compound & space group & system & method & remark & electron effective mass m* [m_0] \\
\hline
SnGe$_{2}$SiO$_{8}$ & Imm2 & under 4 GPa pressure & DFT-r2SCAN & - & 0.29 \\
Ni4TiSiO8 & F-43m & - & DFT-PBEsol & - & 1.74 \\
PaYO$_{4}$ & I4$_{1}$/amd & under biaxial strain of +4.5% in the (001) plane, other dimensions fixed & DFT-PBEsol & - & 2.52 \\
GeBi$_{2}$Sb$_{2}$Te$_{7}$ & P3m1 & - & rev-vdW-DF2 & doubtful: the gap is so narrow that the bands may be inverted & 0.11 \\
beta-silicon tetrabromide & - & - & DFT-r2SCAN & - & 0.69 \\
SnZnCu$_{2}$S$_{3}$Se & C2 & - & DFT-r2SCAN & - & 0.09 \\
Cs2TiBr3I3 & R3m & - & WC & doubtful & 1.92 \\
SnTiSr$_{2}$O$_{6}$ & I4/m & +1.5% strain applied along the [001] axis & WC & - & 0.61 \\
WMoS2Se2 & - & sheet, +2.25% biaxial strain in its plane & PW91 & - & 0.37 \\
β-zirconium nitride iodide & - & -0.5% biaxial strain parallel to (0001) & rev-vdW-DF2 & - & 0.88 \\
NaMnAs & P4/nmm & +2.4% biaxial strain in the (110) plane & DFT (LDA) & doubtful: the gap is so narrow that the bands may be inverted & 1.43 \\
indium monoselenide & - & two-dimensional structure, in-plane strain: -1.5%, biaxial & MS2 & - & 0.21 \\